Calculated properties

At the PET-OMat-S (machine-learned potential) level, Li_Sr[0] in LiSr3SbO6 in No. 167 (44-atom supercell, elemental reference states) shows a ΔE_f of 3.3 eV.